Q: What does r²SCAN give for interstitial C at the coincidence interface of NiAl(110) with N-terminated wurtzite AlN(000-1) (one solute per 0.93 nm² of interface, lattice-matched at 8:11 surface cells with a 12.4° twist, mismatch strain of 3.7% and -2.7% taken up by AlN) (remark: not checked against measurements; an idealized interface, with no sites tried inside the AlN)?
A: The energy of the solute at its most stable segregation site minus that at an interstitial site in bulk NiAl is -1.94 eV.